Computed values

Crystal	System	Method	Remark	Thermochemical threshold energy at 0 K [eV]
gas-phase dissociative ionization e⁻ + Ru(C4H6)(CO)3 → Ru(CO)3 + 1,3-C4H6⁺ + 2 e⁻	ligand: butadiene	r²SCAN-D4//ωB97X-D3(BJ)	not checked against measurements	11.37